{"formula": "SiH3SiHSiH3 adsorbed on Si-terminated tetragonal MoSi2(112) precovered with 2.4 (CH3)3CN per nm²", "case": "surface cell area 1.65 nm²", "xc": "rev-vdW-DF2", "remark": "the layer rearranges into a higher form than its reference, and a lower one may exist", "minimum Si(ads)-Si(surf) bond distance [angstrom]": 2.38, "largest Si-H bond length inside the adsorbate [angstrom]": 1.50, "intra-adsorbate Si–Si bond length [angstrom]": 2.36}